Computed values

HfMnIr intermetallic (Imma)
functional: PET-OMat-S (machine-learned potential)
Voigt–Reuss–Hill shear modulus: 77.56 GPa
E_VRH: 204.0 GPa
Poisson's ratio (Voigt–Reuss–Hill average): 0.315
polycrystalline P-wave velocity: 4.383 km/s
transverse wave speed cT in a polycrystalline solid: 2.279 km/s
Debye temperature derived from elastic moduli: 302.7 K

krypton (Fm-3m), external pressure of 6 GPa
functional: PBEsol+D3
cell volume per atom: 29.2 Å³/atom

Ni2CuIn2 intermetallic (P-3m1), (0001) plane strained biaxially by -3%
functional: optB88-vdW
density of states within about 0.2 eV of the Fermi energy: 0.562 states/eV per atom

zinc silicon phosphide (Aem2)
functional: HSE06
theoretical band gap: 0.87 eV
measured: ZnSiP2 (chalcopyrite, I-42d): band gap = 2.07 eV (pseudodirect)

CaI6RbSb (P312)
functional: PET-MAD-S 1.6 (machine-learned potential)
Voigt–Reuss–Hill shear modulus: 2.73 GPa
E_VRH: 7.29 GPa
stiffness matrix element C11: 17.81 GPa
stiffness matrix element C12: 9.79 GPa
stiffness matrix element C13: 6.86 GPa
stiffness matrix element C33: 5.46 GPa

InAl2B2As5 (P1), P1 order with 50% unlike pairs
functional: MS-PBEl
theoretical band gap: 0.67 eV

titanium vanadium selenide Ti4VSe8 (C2/m)
functional: PBEsol
density of states within about 0.4 eV of the Fermi energy: 0.598 states/eV per atom
spin polarization near the Fermi level: 14.26 %
largest single-site spin moment (m_max): 1.624 Bohr magnetons

strontium tin iodide Sr2SnI6 (R-3m)
functional: PET-OMAD-S+D3(BJ) (machine-learned potential)
frequency of the lowest Γ-point optical mode (negative values denote imaginary frequencies): 18.35 cm^-1

titanium niobium nitride TiNbN (P4/nmm), lattice parameters set to ZrNbN values
functional: optB86b-vdW
density of states within about 0.2 eV of the Fermi energy: 0.570 states/eV per atom

rubidium barium zinc sulfide Rb2BaZn2S4 (C2/m)
functional: PBEsol
B0: 23 GPa

BaCaZn2Sn2 intermetallic (Imm2), external pressure of 1 GPa
functional: r²SCAN
density of states within about 0.4 eV of the Fermi energy: 0.246 states/eV per atom

Sn3ZnTe4 (R-3m)
functional: mBEEF
theoretical band gap: 0.00 eV